Simulation summary

CdRb6Br8F32 (space group No. 89) / r2SCAN+rVV10 / volume: 18 Å³ per atom
HgCs2S2 (space group No. 55) / r2SCAN+rVV10 / formation energy: -1.0 eV per atom
ThPo (space group No. 221) / isotropic Eliashberg theory in PBEsol / superconducting temperature by isotropic Eliashberg theory: 0.0 K
Cd2Ba2OS3 (space group No. 26) / DFT-r2SCAN / density: 5.12 g/cm³ / energy above competing phases: 51 meV/atom / cohesive energy: 3.96 eV/atom
BaSn2P2 (space group P42mc) / DFT-HSE06 / calculated band gap: 1.5 eV
VAlNaO4F (space group No. 15) / DFT-HSE06 / calculated band gap: 4.8 eV
Co2CaB2 (space group No. 139) / DFT-r2SCAN / phonon-limited resistivity at 300 K along the best direction in r2SCAN: 19.48 μΩ cm / ratio of the highest to the lowest resistivity by direction in r2SCAN: 2.05 / phonon-limited resistivity at 77 K by Ziman's formula in r2SCAN: 1.97 μΩ cm / rise of the phonon-limited resistivity with temperature at 300 K in r2SCAN: 0.453 % per K / Drude lifetime of the electrons at 300 K in r2SCAN: 52.5 fs / plasma energy in r2SCAN: 1.99 eV
GaPa2Sb3 (space group No. 115) / DFT-PBEsol / ratio of the highest to the lowest resistivity by direction: 1.20 / phonon-limited resistivity at 300 K along the best direction: 36.95 μΩ cm / resistivity at 300 K of a square wire 8 nm wide: 69.3 μΩ cm / Drude lifetime of the electrons at 300 K: 40.0 fs / plasma energy in PBEsol: 1.77 eV / phonon-limited resistivity at 77 K by Ziman's formula: 7.42 μΩ cm
Sr4GaCN5 (space group No. 14) / DFT-r2SCAN / net magnetic moment: 0.0 μB per atom
double perovskite AgRb2SbCl6 / r2SCAN+rVV10 / formation energy: -1.5 eV per atom
HfGeTe (space group No. 129) / DFT-r2SCAN / density: 8.83 g/cm³ / energy above competing phases: -23 meV/atom / cohesive energy: 4.93 eV/atom / states at Fermi level: 0.20 per eV per atom [expt.: density = 9.88 g/cm³ (tetragonal, X-ray density)]
Tl4As2O7 (space group No. 164) / G0W0 from r2SCAN (with r2SCAN's spin-orbit coupling added) / calculated least direct gap by G0W0 with spin-orbit coupling: 4.34 eV / calculated excess of the least direct gap over the band gap by G0W0 with spin-orbit coupling: 0.20 eV
CsBePO4 (caesium beryllium phosphate) (space group No. 62) / DFT-HSE06 / calculated least direct gap: 7.29 eV
VO(OH)2 (oxovanadium(IV) hydroxide) (space group No. 15) / r2SCAN+rVV10 / net magnetic moment: 0.0 μB per atom
InMgLi (space group No. 156) / DFT-r2SCAN / width of the hyperbolic range of photon energy: 0.00 eV / chroma C*: 8 / lightness L*: 87 / redness a*: -2 / yellowness b*: -8 / least plasma energy over polarisations: 4.88 eV
Yb2CdSb2 (space group Cmc21) / DFT-HSE06 / calculated band gap: 0.0 eV